{"formula": "BaYCuTe₂S", "sg": "#63", "case": "holes", "xc": "HSE06 with spin–orbit coupling", "largest ratio of power factor to scattering time at 300 K with a thermopower of at least 100 μV/K in magnitude [×10¹⁰ W/(m K² s)]": 5.9}
{"formula": "YPdIn", "sg": "#189", "xc": "DFT (r2SCAN)", "Drude plasma frequency in the a direction [eV]": 2.9, "plasma frequency ω_p along c [eV]": 5.1}